crystal & symmetry & system & method & remark & surface energy γ [J m⁻²] & expt. \\
\hline
rhombohedral ordered AlP0.5As0.5 & R3m & (11-20) slab, d_slab = 3.9 Å & DFT (r2SCAN) & doubtful: it includes the strain energy of another functional's geometry & 0.75 & - \\
tetragonal In & I4/mmm & (101) slab, d_slab = 8.3 Å & DFT-PBE & - & 0.29 & In (I4/mmm): mean surface energy = 0.63 J/m² (generally measured just below the melting point) \\